First-principles data

The reaction O-H* + Hf(NMe2)4 → O-Hf(NMe2)3* + HNMe2 (Hf(NMe2)4 = tetrakis(dimethylamido)hafnium) at a full inhibitor layer of HCOOH (bound by HCOOH + OH* → CHO2* + H2O; 4.1 per nm²), less one molecule per cell, on amorphous SiO2 with 4.1 OH per nm² (1.45 nm² cell, gas at 10 Pa) was studied in transition-state theory on optB88-vdW//r2SCAN+rVV10 (remark: not checked against measurements; one patch of a glass that a learned potential made; the slab has a lower form; with estimated vibrations), where its Arrhenius activation energy for desorption of the gaseous product at 250 °C equals 0.41 eV and its log10 k_des (k_des in s⁻¹) for the gaseous product at 250 °C equals 12.9.